{"compound": "ordered AlSb₀.₅As₀.₅", "space_group": "P4̄m2, no. 115", "system": "Si interstitial defect (Siᵢ), chemically ordered alloy, elemental reservoirs (Δμ_i = 0 for all species)", "method": "HSE06", "remark": "a lower state may be missing; not checked against measurements", "defect formation energy E^f for a mid-gap Fermi level [eV]": 2.91, "equilibrium charge state for a mid-gap Fermi level [e]": 2, "defect formation energy at the valence band maximum (q = +2) [eV]": 1.57, "defect formation energy at the valence band maximum (q = 0) [eV]": 3.36}
{"compound": "β-phase Si₃N₄ (0001) surface with areal densities of 6.0 NH₂/nm² and 6.0 NH/nm²", "system": "band of the Si-N stretch of NH2 bonded to Si (mixed with the motion of the slab's own bonds; rock of NH2 bonded to Si; 8 modes per cell) at the reacting site after the step N-H* + MoCl5 → N-MoCl4* + HCl, simulation cell of 1.5 nm²", "method": "rev-vdW-DF2", "remark": "not checked against measurements; other bonds also changed, which the equation doesn't show; the product may have lower forms", "infrared band strength per cell for out-of-plane polarisation [km/mol]": 67}
{"compound": "amorphous LaSi₂ (a-LaSi₂)", "system": "rapidly cooled from the liquid state", "method": "PBEsol", "remark": "a learned potential made the glass", "typical La–La NN distance [Å]": 3.74, "typical La–Si distance (closest Si to each La) [Å]": 2.97, "typical Si–Si NN distance [Å]": 2.37}
{"compound": "amorphous In2O3", "system": "In atom (bonded to 6 O; 2.62 Å from the defect) at an O vacancy with one H 2.1 Å away (charge -1; as H on metal; the missing O was bonded to 3 In; the metals nearest to the vacant site are In at 1.6 Å, In at 1.8 Å, In at 2.1 Å, In at 3.6 Å and In at 3.8 Å)", "method": "r²SCAN", "remark": "not checked against measurements; a learned potential made the glass; it may ionize in a larger cell; metals trap two of the electrons, and in HSE06 such forms are almost never as stable as charge +1; without the cell's charged background, about 0.2 eV higher per unit of positive charge; with the core hole its sign may differ", "In 1s binding energy shift in the initial-state approximation, relative to the In mean in the pristine film [eV]": 0.15, "initial-state contribution to the In 1s binding energy shift, referenced to the same atom with no defect present [eV]": 0.19}
{"compound": "oxygen-doped 2H-MoS₂ (P63/mmc) at a doping level of 7.7×10²⁰ atoms/cm³ (2.08% S-site substitution)", "system": "layered bulk, periodic dopants (q = 0), undoped r2SCAN+rVV10 cell, w/o SOC", "method": "TASK on r²SCAN+rVV10 geometries", "remark": "the same calculation in HSE06 missed its lab check; other states lie between the host-like edges; the band edge that is followed isn't the host's outermost in this method", "calculated ΔE_g on doping (host-like band edges) [eV]": 0.009}
{"compound": "otherwise clean AlN(11-20)", "system": "reaction NH3(g) + C2H5* → NH2* + C2H6(g) (exchange with a surface group; the molecule's H atom bonds to the surface group's C atom, and the rest of the molecule stays on the surface) at a surface Al atom, a neighbouring N bears H, 1.07 nm² cell", "method": "HSE06-D3(BJ)//r²SCAN+rVV10", "remark": "not checked against measurements", "reactant E_ad (negative for exothermic adsorption) [eV]": -1.78, "reaction energy with reactants and products at infinite separation [eV]": -0.90}
{"compound": "initially bare Ru(10-10), after adsorbing 1.1 S per nm²", "system": "reaction 1/2 S2(g) → S(surface), 0.92 nm² cell", "method": "RPBE//r²SCAN+rVV10", "remark": "r2SCAN+rVV10 missed its lab check; r2SCAN+rVV10's magnetism here may be an artefact", "mean reaction energy between zero coverage and this coverage [eV]": -3.02}
{"compound": "Ga vacancy near the Al₂SiO₅/GaN(0001) interface", "system": "6.1 Å into GaN from interface 1, Ga-face (0001) GaN against Al₂SiO₅, site bonded to 4 N, E_F at the GaN VBM, μ_Ga from α-Ga", "method": "r²SCAN", "remark": "one site in one model; not checked against measurements", "formation energy, charge state 0 [eV]": 7.45, "formation energy, charge state -1 [eV]": 8.43, "formation energy, charge state -2 [eV]": 9.80, "formation energy, charge state -3 [eV]": 11.58}
{"compound": "O₃ adsorbed on the bare (111) facet of Ag", "system": "molecular adsorption, coverage 0.87 nm⁻²", "method": "r²SCAN+rVV10", "net Bader charge of the adsorbate [e]": -0.98, "change in work function on adsorption (ΔΦ) [eV]": 0.54}
{"compound": "bare (0001)-oriented cobalt surface", "system": "surface Co atom (bonded to 9 Co, and to W of the adsorbate; 0.2 Å below the adsorbate-free surface's top heavy atom) beside reacted WCl6 (split into Cl4W (on Co) and 2 × Cl (on Co)), coverage 1.19 × 10¹⁴ cm⁻²", "method": "PBEsol ΔSCF on r²SCAN+rVV10 geometries", "remark": "its lab check passed, but had no case like this; other products may be lower; about the mean of a spin-split line", "Co 2p3/2 BE shift from the substrate signal [eV]": 0.33}
{"compound": "Ti5Si3", "space_group": "P63/mcm", "system": "La migration by the vacancy mechanism, on Ti's site, paired with a vacancy of Ti", "method": "PBEsol on r²SCAN geometries", "remark": "the same calculation in r2SCAN missed its lab check; an upper bound", "diffusion activation energy at constant vacancy concentration [eV]": 2.44}
{"compound": "reaction SiH4* + F* → SiH3* + HF* on Si-terminated MnP-type RhSi(011) (axes b < a < c) precovered with 10.1 F per nm²", "system": "A = 1.58 nm²", "method": "r²SCAN+rVV10//rev-vdW-DF2", "remark": "the same calculation in rev-vdW-DF2 missed its lab check on clean surfaces' barriers; the layer has a lower arrangement that the search missed; the barrier may be too high, as the path starts above the reactants' lowest state; the surface itself rearranges; the layer rearranges into a lower form than its reference; may include a further rebuilding of the surface; it binds differently on the clean surface; the clean surface's value is doubtful", "ΔΔE_TS (covered − clean, each vs. gas phase) [eV]": 1.96}
{"compound": "amorphous In-Ga oxide (In:Ga = 1:1)", "system": "H atom (neighbours In at 1.85 Å (which has 4 O), Ga at 2.07 Å (4 O); nearest O at 2.63 and 2.65 Å) at an O vacancy holding one H (charge +1; as H on metal; the missing O was bonded to 2 In and 2 Ga; nearest metals Ga at 2.1 Å, In at 2.2 Å, Ga at 2.4 Å, In at 2.9 Å and In at 3.4 Å)", "method": "LAK on r²SCAN geometries", "remark": "such values missed their lab check, which had only other elements; a learned potential made the glass; the structure isn't a minimum in HSE06", "C_Q (e²qQ/h) of ²H [MHz]": 0.046, "EFG tensor asymmetry": 0.25}
{"compound": "bare CoSi2(111), ending in a Si-Co-Si trilayer", "system": "Al atom (in AlCl2; bonded to 2 Cl, and to Co of the surface) of reacted AlMeCl2 (split into AlCl2 (on Co) and CH3 (on Si)), coverage 0.91 per nm²", "method": "RPBE ΔSCF on r²SCAN+rVV10 geometries", "remark": "not checked against measurements; other products may be lower", "core-level Al 2p3/2 binding-energy shift (relative to Al bonded to C and 2 Cl in gaseous AlMeCl2, after adding the adsorbate-free surface's work function) [eV]": -2.78}
{"compound": "transfer of a N(CH₃)₂ ligand from adsorbed Al(N(CH₃)₂)2(EtCp) to the Al-terminated NiAl(100) surface, leaving Al(N(CH₃)₂)(EtCp)*", "method": "r²SCAN+rVV10//rev-vdW-DF2", "remark": "the same calculation in rev-vdW-DF2 missed its lab check; an adsorbate's ring lies on the surface, and has nearly left its metal", "intrinsic activation energy of the surface step, from the adsorbed reactant [eV]": 0.88}
{"compound": "4H-silicon carbide", "system": "Sc–Mg complex (Sc_Si–Mg_Si), 4H polytype, charge 0, spin 3/2, on the hexagonal site of Si and the quasi-cubic site of Si, about Cs symmetry, nucleus: C with 2 Si at 1.82 Å, 1 Mg at 2.08 Å and 1 Sc at 2.10 Å, with the most spin", "method": "HSE06", "remark": "the ground state is unsure", "¹³C isotropic hyperfine parameter a_iso [MHz]": 14.2, "¹³C anisotropic hyperfine parameter b (A∥ = a + 2b) [MHz]": 17.9, "atomic spin population (Voronoi partitioning) [electrons]": 0.618, "s contribution to the site's PAW-sphere spin magnetisation [electrons]": 0.017, "p-orbital spin population in the atom's PAW sphere [electrons]": 0.325}
{"compound": "bare (110)-oriented tantalum surface", "system": "ordered monolayer of the amine C12H27N (R-NH2 → RNH2*, R = dodecyl), surface density 3.72 molecules per nm², 2 in each cell", "method": "optB88-vdW on rev-vdW-DF2 geometries", "remark": "not checked against measurements; noisy by about 0.05 eV", "bare-substrate work function [eV]": 4.99}
{"compound": "a shorted capacitor of wurtzite Zn0.67Mg0.33O (0001) between Ti-ended TiB2(0001) electrodes", "system": "8 cation planes thick, ordered alloy with zigzag chains of the rarer cation, AlB2-type TiB2 strained to fit the film, single domain, at the interface that the polarization points toward", "method": "r²SCAN+rVV10", "remark": "not checked against measurements; the electrode is strained by up to 7.3%; an interface reacted; the film reconstructed here", "number of contacts from film Zn to electrode Ti, normalized by interface area [per nm²]": 14.7, "smallest interatomic separation between film-side Zn and electrode-side Ti [Å]": 3.04, "mean contact distance d(Zn_film–Ti_electrode) [Å]": 3.13}
{"compound": "periclase (magnesium oxide)", "system": "Na–Li complex (Na_Mg–Li_Mg), charge 0, spin 1, about C2v symmetry, nucleus: Mg with 6 O at 2.07 to 2.15 Å, 2.15 Å from the atom with the most spin, mean of 4 alike", "method": "DD-PBE0 on HSE06 geometries", "remark": "HSE06, which gave the structure, may spread the hole too far; the isotropic part lacks core polarization", "isotropic hyperfine constant a(²⁵Mg) [MHz]": 1.08, "axial component b of the ²⁵Mg hyperfine tensor (A_∥ = A_iso + 2b) [MHz]": -0.12}
{"compound": "cubic diamond (carbon)", "system": "Be–B complex (Be_C–B_C), ground-state configuration in each charge state", "method": "r²SCAN", "ΔV_rel (q = -1, E_F = E_V) [Å3]": 5.9, "ΔV_rel (q = -1, E_F = E_C) [Å3]": 5.0, "slope of defect formation energy vs. (001) biaxial tensile strain, charge state -1, Fermi level at VBM [meV/%]": -294, "lowest slope of formation energy vs. tensile strain among defect orientations, uniaxial stress along [110], charge -1, Fermi level at the valence band maximum [meV/%]": -203, "max ∂E_form/∂ε for [110] uniaxial stress, tension positive, maximum taken over orientations, charge state q = -1, ε_F = VBM [meV/%]": -87}
{"compound": "Ir(cyclo[CH2CHCHCHCHCH])(MeCp) adsorbed on Ir(100)", "method": "RPBE//rev-vdW-DF2", "remark": "the same calculation in rev-vdW-DF2 missed its lab check; a bond is so stretched that an adsorbate may be little more than its pieces; an adsorbate's ring lies on the surface, and has nearly left its metal", "formation energy, ΔE_form, using solid Ir, CH₄ gas and H₂ gas as references [eV]": 13.10}
{"compound": "reaction O2* → 2 O* on Si/Ti-terminated C54-TiSi2(131) (axes a < b < c)", "method": "rev-vdW-DF2", "remark": "this method missed its lab check; it probably has a faster way to split; no saddle, as the path falls straight to the products; the top lies below the separated reactants or products", "maximum energy along the proposed reaction path, relative to the adsorbed reactant [eV]": -0.03, "top of the proposed energy profile, with the gas-phase reactant as the zero of energy [eV]": -3.23}
{"compound": "zinc blende gallium arsenide", "system": "H–S complex (Hᵢ–S_As), net magnetization 0 μB (q = +2), 1 μB (q = +1), metastable geometry for q = +1", "method": "HSE06", "remark": "one charge is never the lowest (negative U); the pair isn't bound at some charges", "ε(+2/+1) − E_v [eV]": 0.93, "E_c − ε(+2/+1) [eV]": 0.42}
{"compound": "zinc blende indium phosphide", "system": "P–C complex (P_In–C_P), charge -1, atom: P with 1 C at 1.73 Å, part of the defect", "method": "r²SCAN ΔSCF", "remark": "such values missed their lab check, which had only other elements; one k-point can split like atoms by about 0.3 eV", "ΔE_B(P 2p) relative to the perfect crystal [eV]": 1.12, "initial-state P 2p binding-energy shift with respect to the pristine crystal [eV]": 1.10, "final-state contribution to the P 2p core-level shift relative to the perfect crystal [eV]": 0.02}